Simulation summary

- LaNa2BiS4 [P-1], -2% uniaxial strain along [001]: DFT-r2SCAN calculated electronic band gap 2.7 eV